{"formula": "Ni3Ti2Te3O16", "sg": "Cm, No. 8", "xc": "r²SCAN+U", "largest spin magnetic moment in an atom-centered sphere [μ_B]": 1.69}
{"formula": "K3Na2LiI6", "sg": "C2/m, No. 12", "xc": "r²SCAN+rVV10", "per-atom electron population of the occupied K(3p) states": 6.0, "centroid of the occupied K 3p PDOS (E_VBM = 0) [eV]": -12.45, "per-atom electron population of the occupied I(5p) states": 5.7, "centroid of the occupied I 5p PDOS (E_VBM = 0) [eV]": -0.83}
{"formula": "V2WMo", "sg": "P4/mmm", "xc": "r2SCAN", "mean Bader charge on vanadium atoms [e]": 0.69, "mean Bader charge on tungsten atoms [e]": -0.79, "mean Bader charge on molybdenum atoms [e]": -0.59}
{"formula": "Sr2Rh2Al", "sg": "Immm, No. 71", "xc": "r2SCAN", "per-atom electron population of the occupied Rh(4d) states": 8.8, "DOS-weighted average of E − EF over occupied Rh 4d states [eV]": -1.96, "per-atom electron population of the occupied Al(3p) states": 2.2, "DOS-weighted average of E − EF over occupied Al 3p states [eV]": -2.72}
{"formula": "BaGe2Br6", "sg": "C2/m, No. 12", "xc": "r²SCAN+rVV10", "density of states effective mass of holes [m_0]": 4.3, "300 K effective density of valence-band states NV [cm⁻³]": 2.2e+20, "energy separation ΔE to the next valence band [eV]": 0.03}
{"formula": "SmRuAsO", "sg": "P4/nmm, No. 129", "case": "99Ru Mössbauer effect", "xc": "r2SCAN", "Ru Mössbauer shift δ (w.r.t. Ru metal) [mm/s]": -0.48, "Ru Mössbauer quadrupole coupling constant e²qQ [mm/s]": 0.35, "Vzz at the Ru nucleus [×10²¹ V/m²]": 4.51, "asymmetry parameter of the electric field gradient at Ru": 0.00}
{"formula": "IrPd3Al4", "sg": "R3", "xc": "r2SCAN", "nearest-neighbour bond length d(Ir–Al) [Å]": 2.49, "nearest-neighbour bond length d(Pd–Al) [Å]": 2.55}
{"formula": "La2IrSn4", "sg": "Amm2, No. 38", "xc": "r2SCAN", "small-sphere absorption in water over the 400–700 nm range [μm²/μm³]": 14, "small-sphere absorption in water over the 700–1350 nm range [μm²/μm³]": 6.4}
{"formula": "PaMo5O16", "sg": "P2, No. 3", "xc": "r²SCAN+U", "formation enthalpy [eV atom⁻¹]": -2.28}
{"formula": "C13H13ClN4O6", "sg": "P-1, No. 2", "xc": "r²SCAN with spin–orbit coupling", "valence-band spin splitting Δv [meV]": 0.00, "spin-splitting coefficient αVB [eV Å]": 0.00, "CB spin splitting [meV]": 0.00, "k-linear conduction-band spin-splitting coefficient [eV Å]": 0.00}
{"formula": "CsMnMo2O8", "sg": "C2/m, No. 12", "xc": "r²SCAN+U", "electron effective mass for density of states calculations [m_0]": 15, "effective conduction band density of states (300 K) [cm⁻³]": 1.4e+21, "gap to the next-higher conduction band in the same spin channel [eV]": 1.43, "hole effective mass mp* [m_0]": 24, "density of states effective mass of holes [m_0]": 11, "300 K effective density of valence-band states NV [cm⁻³]": 9.3e+20}
{"formula": "MgWRh6", "sg": "P4/mmm", "xc": "r2SCAN", "formation enthalpy [eV atom⁻¹]": -0.30}